Simulation summary

According to B2GP-PLYP-D3(BJ)//ωB97X-D3(BJ), the gas-phase dissociation Mo(vtms)(CO)5 → Mo(vtms)(CO)4 + CO (vtms: vinyltrimethylsilane) (remark: not checked against measurements; a structure keeps a stray imaginary mode) has a BDE(0 K) of 1.26 eV.